We ran DFT-PBEsol on the Rh$_\text{C}$ defect in 3C-carborundum (charge +1) (remark: from a small supercell, whose images affect the defect strongly) and found that its isotropic on-site force constant of Rh is 22.2 eV/Å².